[HSE] V_O–H complex near the o-HfO2(100)/a-SiO2 interface, 0.7 Å into the orthorhombic HfO2 from interface 1 (remark: one site in one model; the passivant doesn't stay bonded at the defect; the defect moves or rebonds away from this site; its depth differs with its charge; this method missed its lab check): CTL (+3/+1) relative to the o-HfO2 VBM = 3.76 eV